Within SevenNet-0 (machine-learned potential), VGaO3 (space group R-3) is found to have a volume of 10.4 Å³ per atom.

ZrSnSi₂O₈ (space group P1) was studied in PBE, where its volume equals 19.1 Å³ per atom.

LaAg₂Mg (space group Fm3̄m) was studied in r²SCAN, where its volume equals 23.7 Å³ per atom.

Within PBE, Ag₂Al₃ (space group P3̄m1) is found to have a volume of 18.2 Å³ per atom.